## Sn2(PO4)Cl (Ama2)
r2SCAN meta-GGA results
mean Bader atomic volume of tin: 22.4 Å^3
mean Bader atomic volume of phosphorus: 2.8 Å^3
mean Bader atomic volume of oxygen: 15.9 Å^3
mean Bader atomic volume of chlorine: 30.3 Å^3

## Mn2Fe2Ru (C2/m)
r2SCAN meta-GGA results
mean Bader atomic volume of manganese: 11.4 Å^3
mean Bader atomic volume of iron: 12.2 Å^3
mean Bader atomic volume of ruthenium: 17.1 Å^3

## Rb2TlAgCl6 (P21/c)
r2SCAN+rVV10 results
mean Bader atomic volume of rubidium: 28.3 Å^3
mean Bader atomic volume of thallium: 17.9 Å^3
mean Bader atomic volume of silver: 17.9 Å^3
mean Bader atomic volume of chlorine: 31.1 Å^3

## CePuH2Cl4 (P-6m2)
r2SCAN+rVV10 results
mean Bader atomic volume of cerium: 18.5 Å^3
mean Bader atomic volume of plutonium: 19.1 Å^3
mean Bader atomic volume of hydrogen: 7.4 Å^3
mean Bader atomic volume of chlorine: 29.6 Å^3

## Rb2U3TcO12 (R-3m)
r2SCAN meta-GGA results
mean Bader atomic volume of rubidium: 31.8 Å^3
mean Bader atomic volume of uranium: 14.3 Å^3
mean Bader atomic volume of technetium: 10.4 Å^3
mean Bader atomic volume of oxygen: 16.7 Å^3

## Y2TaC2 (C2/c)
r2SCAN meta-GGA results
mean Bader atomic volume of yttrium: 16.2 Å^3
mean Bader atomic volume of tantalum: 21.1 Å^3
mean Bader atomic volume of carbon: 16.6 Å^3

## HfCoSi (Cmcm)
r2SCAN meta-GGA results
mean Bader atomic volume of hafnium: 13.7 Å^3
mean Bader atomic volume of cobalt: 13.7 Å^3
mean Bader atomic volume of silicon: 15.3 Å^3

## La2PdAu3As4 (P-4m2)
r2SCAN meta-GGA results
mean Bader atomic volume of lanthanum: 22.7 Å^3
mean Bader atomic volume of palladium: 19.7 Å^3
mean Bader atomic volume of gold: 22.5 Å^3
mean Bader atomic volume of arsenic: 20.2 Å^3

## LaYCo10 (Pmmm)
r2SCAN meta-GGA results
mean Bader atomic volume of lanthanum: 19.9 Å^3
mean Bader atomic volume of yttrium: 14.3 Å^3
mean Bader atomic volume of cobalt: 13.7 Å^3

## NaSr3NbO6 (R-3c)
r2SCAN meta-GGA results
mean Bader atomic volume of sodium: 8.1 Å^3
mean Bader atomic volume of strontium: 16.9 Å^3
mean Bader atomic volume of niobium: 8.8 Å^3
mean Bader atomic volume of oxygen: 15.4 Å^3

## Zr5Ru19P12 (P-62m)
r2SCAN meta-GGA results
mean Bader atomic volume of zirconium: 13.7 Å^3
mean Bader atomic volume of ruthenium: 15.1 Å^3
mean Bader atomic volume of phosphorus: 13.2 Å^3

## Y4In3 (R-3)
r2SCAN meta-GGA results
mean Bader atomic volume of yttrium: 19.5 Å^3
mean Bader atomic volume of indium: 38.2 Å^3

## Sr8Sb5At (I-4)
r2SCAN+rVV10 results
mean Bader atomic volume of strontium: 21.7 Å^3
mean Bader atomic volume of antimony: 55.2 Å^3
mean Bader atomic volume of astatine: 52.6 Å^3

## caoxite (CaC2O4·3H2O)
r2SCAN+rVV10 results
mean Bader atomic volume of calcium: 11.5 Å^3
mean Bader atomic volume of hydrogen: 1.9 Å^3
mean Bader atomic volume of carbon: 5.3 Å^3
mean Bader atomic volume of oxygen: 16.6 Å^3

## KNa2SbBr6 (R3)
r2SCAN+rVV10 results
mean Bader atomic volume of potassium: 21.9 Å^3
mean Bader atomic volume of sodium: 9.6 Å^3
mean Bader atomic volume of antimony: 21.0 Å^3
mean Bader atomic volume of bromine: 42.4 Å^3

## Ba14Rh3Ag6 (P3m1)
r2SCAN meta-GGA results
mean Bader atomic volume of barium: 36.4 Å^3
mean Bader atomic volume of rhodium: 44.3 Å^3
mean Bader atomic volume of silver: 48.9 Å^3

## TlMnScSe3 (Cmcm)
r2SCAN+rVV10 results
mean Bader atomic volume of thallium: 29.2 Å^3
mean Bader atomic volume of manganese: 13.1 Å^3
mean Bader atomic volume of scandium: 10.9 Å^3
mean Bader atomic volume of selenium: 31.8 Å^3

## In2SiTe (I-42d)
r2SCAN+rVV10 results
mean Bader atomic volume of indium: 26.6 Å^3
mean Bader atomic volume of silicon: 28.7 Å^3
mean Bader atomic volume of tellurium: 44.0 Å^3

## CaBi3O4Br3 (I4mm)
r2SCAN+rVV10 results
mean Bader atomic volume of calcium: 12.6 Å^3
mean Bader atomic volume of bismuth: 19.7 Å^3
mean Bader atomic volume of oxygen: 12.9 Å^3
mean Bader atomic volume of bromine: 31.9 Å^3

## ScPdGa2 (Pnma)
r2SCAN meta-GGA results
mean Bader atomic volume of scandium: 11.6 Å^3
mean Bader atomic volume of palladium: 20.4 Å^3
mean Bader atomic volume of gallium: 17.5 Å^3

## Nb2W (Fmmm)
r2SCAN meta-GGA results
mean Bader atomic volume of niobium: 16.5 Å^3
mean Bader atomic volume of tungsten: 18.6 Å^3

## CdNiF4 (Cmmm)
r2SCAN+U results
mean Bader atomic volume of cadmium: 14.0 Å^3
mean Bader atomic volume of nickel: 9.3 Å^3
mean Bader atomic volume of fluorine: 13.9 Å^3

## In6AsO12 (R-3)
r2SCAN meta-GGA results
mean Bader atomic volume of indium: 11.7 Å^3
mean Bader atomic volume of arsenic: 6.0 Å^3
mean Bader atomic volume of oxygen: 12.6 Å^3

## C9H13N5S2 (P-1)
r2SCAN+rVV10 results
mean Bader atomic volume of carbon: 8.7 Å^3
mean Bader atomic volume of hydrogen: 5.3 Å^3
mean Bader atomic volume of nitrogen: 12.8 Å^3
mean Bader atomic volume of sulfur: 30.7 Å^3